Calculations on HfZrH4S4 in No. 12 with r2SCAN+D3(BJ) (remark: doubtful: the cell and its end members may not have kept one structure) yield an enthalpy of mixing ΔH_mix from the C2/m end members HfH2S2 and ZrH2S2 of 0.582 meV per atom.